Simulation summary

Q: What does r2SCAN ΔSCF on r2SCAN+rVV10 geometries give for an I atom (bonded to Ti) of intact adsorbed TiI4 on hydroxylated (-111) surface of monoclinic HfO₂ with 2.3 terminal and 2.3 bridging OH groups per nm² (coverage 0.76 per nm²) (remark: not checked against measurements; a bond of the surface opens)?
A: The core-level I 3d5/2 binding-energy shift (relative to I bonded to Ti in gaseous titanium tetraiodide) is -1.59 eV, the initial-state part of the I 3d5/2 shift (relative to I bonded to Ti in gaseous titanium tetraiodide) is -0.66 eV and the final-state (screening) part of the I 3d5/2 shift (relative to I bonded to Ti in gaseous titanium tetraiodide) is -0.93 eV.